Computed values

A Zn atom (bonded to 4 O; 2.73 Å from the defect) at interstitial H (charge -1; as a hydroxyl; nearest metals Zn at 2.4 Å, Zn at 2.4 Å, Zn at 2.4 Å, Zn at 2.6 Å and Zn at 2.7 Å) in a-In-Zn-O (cation ratio In:Zn = 1:5) was studied in HSE06 on r²SCAN geometries (remark: such values missed their lab check; a learned potential made the glass; metals trap two of the electrons, and in HSE06 such forms are almost never as stable as charge +1; includes a lasting rearrangement of the glass), where its nuclear quadrupole coupling constant C_Q of ⁶⁷Zn equals -12.3 MHz.

Within harmonic transition-state theory on rev-vdW-DF2, the elementary step RhO2* + * → RhO* + O* on Rh(100) (remark: this method missed its lab check on barriers) is found to have a decadic logarithm of the forward rate coefficient in s⁻¹ at 200 °C of 8.2, a decadic logarithm of the forward rate coefficient in s⁻¹ at 300 °C of 9.1, a decadic logarithm of the forward rate coefficient in s⁻¹ at 400 °C of 9.7 and a base-10 logarithm of the per-site reverse rate constant in s⁻¹ at 300 °C and unit coverages of 9.4.

a single In adatom on α-cristobalite SiO2(101) with 2.4 OSiMe3 and 2.4 OH per nm² (unreacted with the surface) was studied in GGA-PBEsol (remark: the same calculation in r2SCAN+rVV10 missed its lab check; an atom lies within the surface), where its adatom binding energy Eb, free-atom reference (positive = bound) equals 0.52 eV.

An O atom (bonded to 2 In and 2 Zn; 3.16 Å from the defect) at interstitial H (charge -1; as H on metal; nearest metals Zn at 1.6 Å, In at 2.3 Å, In at 2.6 Å, Zn at 3.7 Å and Ga at 3.7 Å) in In-Ga-Zn oxide (amorphous, 3:1:1 metal atomic ratio) was studied in r²SCAN (remark: not checked against measurements; a learned potential made the glass; usually not the lowest form at this charge; includes a lasting rearrangement of the glass; without the cell's charged background, about 0.2 eV higher per unit of positive charge; with the core hole its sign may differ), where its O 1s binding energy shift without final-state effects, relative to the O average in the defect-free film equals 0.34 eV and its initial-state oxygen 1s core-electron binding energy minus that of the same atom without the defect equals -0.01 eV.

solid La(C9H15O2)3(bipy) (C9H15O2 has SMILES CC(C)C(=O)C=C([O-])C(C)C) (hypothetical molecular crystal built by substitution into the Er analogue's structure, P-1, 4 f.u. per primitive cell) was studied in rev-vdW-DF2 (remark: this method missed its lab check on differences between like compounds; this functional's sublimation energies depend on the pseudopotentials), where its E_sub (no ZPE or thermal corrections) equals 197.9 kJ/mol, its molar enthalpy of sublimation at T = 298 K, taken as the electronic sublimation energy minus 2RT equals 193.0 kJ/mol, its E_coh (relative to isolated molecules at the in-crystal geometry) equals 216.5 kJ/mol and its molecular relaxation energy (gas-phase minimum minus isolated molecule at its crystal geometry) equals -18.6 kJ/mol.

Within RPBE ΔSCF on r²SCAN+rVV10 geometries, a Br atom (bonded to 3 Mo of the surface; one of 3 alike) of reacted SiBr4 (split into BrSi (on Mo) and 3 × Br (on Mo)) on clean (110) surface of molybdenum (surface concentration Γ = 0.89 nm⁻²) (remark: not checked against measurements; other products may be lower) is found to have a BE(Br 3d5/2) + Φ(adsorbate-free surface) − BE(Br 3d5/2, Br bonded to Si in SiBr4 gas) of -2.27 eV.

gaseous OsH2 (name: osmium dihydride) was studied in G0W0@ωB97X-D3(BJ)//ωB97X-D3(BJ) (remark: not checked against measurements), where its IE of occupied level 7, numbered from the top with degenerate levels merged equals 12.2 eV and its IE of occupied level 8, numbered from the top with degenerate levels merged equals 12.4 eV.

Within GGA-PBEsol, the band of the antisymmetric N-H stretch of weakly hydrogen-bonded NH2 bonded to Si (one mode per cell) at the reacting site after the step N-HfCl3* + N2H4 → N-HfCl2(NHNH2)* + HCl (earlier: HfCl4 binds at N-H and loses Cl as HCl) on β-Si3N4(0001) with 6.0 NH2 and 6.0 NH per nm² (1.5 nm² cell) (remark: such values missed their lab check in r2SCAN+rVV10; the product may have lower forms) is found to have a harmonic frequency of 3482 cm^-1.